First-principles data

crystal; space group; system; experiment; method; remark; EA [eV]
Li2PbGeS4; I-42m, No. 121; (100) face, 13.0 Å thick; -; HSE06@PBE; -; 4.02
InGaNSb; R3m, No. 160; (11-20) face, 3.9 Å thick; -; DFT (PBEsol); -; 3.66
InGaAlN3; P21; (001) surface, 4.9 Å film; -; PBE+D3; -; 4.38
CdSnAs2; R-3m, No. 166; (11-20) face, 4.0 Å thick; CdSnAs2 (I-42d): electron affinity 4.9 eV; r2SCAN meta-GGA; -; 3.90
ZrO2; -; (100)-oriented film, thickness: approx. 7 Å; -; r2SCAN meta-GGA; -; 3.81
In5N2P3; R3m, No. 160; (11-20) face, 3.9 Å thick; -; r2SCAN meta-GGA; -; 3.77
GeSSe; P3m1, No. 156; two-dimensional crystal, thickness of 2 layers; -; HSE06 hybrid DFT; doubtful: the step to a band edge, which was taken from another method's bands, may not hold here; 5.36
BN; -; two-dimensional crystal; -; HSE06@PBE; -; 0.98
wurtzite HgSe; P63mc; (11-20) surface, 6.5 Å film; -; HSE06 hybrid DFT; -; 4.22
güggenite (MgCu2O3); -; (100) face, 4.0 Å thick; -; DFT-LDA; -; 5.37
Hg2SSe; Pmc21, No. 26; (110) face, 11.0 Å thick; -; DFT (PBEsol); -; 4.99
GeP; -; two-dimensional crystal; -; revPBE; -; 3.92